Calculated properties

We ran RPBE on Cl at the Ir Σ3 (111)[1-10] symmetric tilt GB (fcc) (area per solute atom of 0.77 nm²) (remark: the same calculation in r2SCAN missed its lab check) and found that its min E$_{seg}$ vs. substitutional solute in bulk Ir (E$_{seg}$ < 0: segregation favored) is -0.16 eV.